Simulation summary

Q: What does HSE06 on r²SCAN geometries give for an O atom (neighbours Ga at 1.79 Å (which has 4 O), Ga at 1.85 Å (3 O), Zn at 1.95 Å (4 O); 3.06 Å from the defect) at an O vacancy holding one H (charge 0; as H on metal; the missing O was bonded to 1 Ga and 2 Zn; nearest metals Zn at 1.8 Å, Ga at 1.9 Å, Zn at 2.0 Å, Zn at 2.7 Å and Zn at 3.3 Å) in amorphous InGaZnO<sub>4</sub> (a-InGaZnO<sub>4</sub>) (remark: a learned potential made the glass; it may ionize in a larger cell; this form is never the stable one in HSE06)?
A: The net s spin on the atom (in its PAW sphere) is 0.009 electrons and the net p spin on the atom (in its PAW sphere) is 0.036 electrons.

Q: What does HSE06 on r²SCAN geometries give for an O atom (neighbours Ga at 1.81 Å (which has 4 O), Zn at 1.94 Å (4 O), Zn at 1.96 Å (3 O); 2.27 Å from the defect) at an O vacancy (charge +1; the missing O was bonded to 2 Ga and 2 Zn; nearest metals Zn at 1.8 Å, Zn at 1.8 Å, Ga at 2.1 Å, Ga at 2.4 Å and Ga at 3.5 Å) in amorphous Ga-Zn oxide (Ga:Zn = 2:1) (remark: a learned potential made the glass; this form is never the stable one in HSE06)?
A: The net s spin on the atom (in its PAW sphere) is 0.009 electrons and the net p spin on the atom (in its PAW sphere) is 0.043 electrons.

Task: estimate the r2SCAN meta-GGA result for a Ga atom (neighbours O at 1.82, 1.86 and 1.95 Å; nearest metal Zn at 2.62 Å; 3.17 Å from the defect) with the most spin in its sphere at an O vacancy holding one H (charge 0; as H on metal; the missing O was bonded to 1 In, 1 Ga and 1 Zn; nearest metals Zn at 2.3 Å, Ga at 2.4 Å, In at 2.6 Å, Ga at 2.9 Å and Zn at 3.1 Å) in amorphous In-Ga-Zn oxide (In:Ga:Zn = 1:4:1) (remark: a learned potential made the glass; this form is never the stable one in HSE06).
Answer: net s spin on the atom (in its PAW sphere) 0.118 electrons, net p spin on the atom (in its PAW sphere) 0.098 electrons and net d spin on the atom (in its PAW sphere) 0.010 electrons